Simulation summary

Compound	Space group	System	Theory	Remark	Result	measured
RuMo7	Im-3m	-	DFT-HSE06	-	density of states within about 0.2 eV of the Fermi level 0.790 states/eV per atom; shear modulus (Hill average) 125.3 GPa; Young's modulus (Hill average) 329.1 GPa; elastic constant C11 483.2 GPa; elastic constant C12 199.5 GPa; elastic constant C44 115.3 GPa	-
VCsCl6	C2/m	-	evGW@r²SCAN	-	calculated smallest direct gap 4.621 eV	-
Pb4SSeTe2	P2/m	-	PET-OMat-S (machine-learned potential)	-	energy relative to the Cmmm order -36.33 meV/atom	-
In4Ni	Im-3m	-	PET-OMat-S (machine-learned potential)	-	longitudinal speed of sound in a polycrystal 3.288 km/s; transverse speed of sound in a polycrystal 1.569 km/s; elastic Debye temperature 182.9 K	-
orthorhombic CoMnSi	Pnma	+3% equibiaxial strain in (001)	AM05+SOC	-	density of states within about 0.4 eV of the Fermi level 0.689 states/eV per atom; largest spin moment on one atom 2.880 μB; largest orbital moment on one atom, in size 0.029 μB	unstrained CoMnSi (TiNiSi type, Pnma): ordered moment = 3 μB (for Mn, approximate)
CoCeGeH	P4/nmm	(110)-plane biaxial strain: -2.4%, cell clamped out of plane	DFT-PBEsol	doubtful: the average over energy may be far from the value at the Fermi level itself, and can even change the other way	density of states within about 0.2 eV of the Fermi level 1.071 states/eV per atom	-
CuMnYSb2	I-4m2	-	DFT-PBEsol	not the ground state	net magnetic moment 0.67 μB/atom	-
ordered TiP0.5Sb0.5	P63/mmc	+1% [11-20] uniaxial strain	LAK	-	reflectance at 589 nm 42.55 %; refractive index at 589 nm 3.277; extinction coefficient at 589 nm 2.126; refractive index at 193 nm 1.726; extinction coefficient at 193 nm 2.335	-